{"compound": "Si(100)-(2×1), with one NH2 and one H on each dimer, and every NH2 on the same side of the row", "system": "recoil ejection of NH2 from the surface, kick along the outward normal to the group NH2 as a whole, which has 1 N-Si bond to the surface and whose N lies 0.61 Å below the highest atom, 1.18 nm² cell at 0 K", "method": "r2SCAN+rVV10 on r2SCAN geometries", "remark": "the same calculation in r2SCAN missed its lab check on differences between elements' cohesive energies", "energy cost of removing a neutral NH2 group with both fragment and surface held rigid [eV]": 3.95}